compound	system	theory	ionisation energy [eV]	observed
gallium antimonide(110) surface	thickness t = 4.3 Å	LDA	4.9	ionisation energy = 4.76 eV (single crystal, (110) face, photoelectric threshold)